{"compound": "CsAg2I3", "space_group": "#62", "method": "r2SCAN+rVV10", "band-gap shift per unit pressure [meV/GPa]": -47.9, "calculated bandgap volume deformation potential α_V [eV]": 0.65, "calculated slope of the minimum direct gap vs. ln(V/V_0) [eV]": 0.65, "bulk modulus of elasticity [GPa]": 13.5}
{"compound": "Nb5Ru6Ga", "space_group": "#12", "method": "r²SCAN", "main component V_zz of the EFG tensor at Ga [×10²¹ V/m²]": 1.50, "η of the EFG at Ga": 0.68, "absolute value of the nuclear quadrupole coupling constant of gallium [MHz]": 6.18, "maximum gallium nuclear quadrupole resonance (NQR) frequency [MHz]": 3.32}